crystal	case	functional	remark	ionization potential [eV]
BiGeInS4	sheet	DFT-LDA	doubtful	6.04
S2V	sheet	MS2	-	6.20
SSeW	sheet	GGA-PBEsol	doubtful	5.81
InS	sheet	PW91	-	6.39
Sn2ZrPtS4Se4	sheet, +3% uniaxial strain in its plane, at right angles to a shortest lattice vector	PBE0@PBE	-	6.71
GeScSbTe4	sheet	GGA-PBE	doubtful	5.57
Ga6S3Se2Te	sheet, +1.6% uniaxial strain along a shortest lattice vector	r2SCAN+D3(BJ)	doubtful	6.26
Sb2Se2Te	sheet	GGA-PBE	-	5.53
Mg3SnO4	sheet	GGA-PBE	doubtful	5.13
Cl3Cr	sheet	r²SCAN	-	7.63
GeS	sheet, +1.2% biaxial strain in its plane	GGA-PBEsol	-	4.76
BiS3Sb	sheet, -1.6% biaxial strain in its plane	GGA-PBE	doubtful	6.10
BiSbSeTe2	sheet, +0.5% biaxial strain in its plane	GGA-PBE	doubtful	5.11
HfSSe	sheet	r2SCAN+rVV10	doubtful	6.18
CuI	sheet	PBEsol+D3	-	4.48
BiSb3Te6	sheet	GGA-PBE	-	5.11